With RPBE, we obtain for Fe at the Cu Σ3 (111)[1-10] symmetric tilt GB (fcc) (solute coverage of one atom per 0.66 nm²) (remark: the same calculation in r2SCAN missed its lab check) a ΔE_seg for the most stable segregation site, bulk Cu substitutional reference (negative = attractive) of 0.00 eV.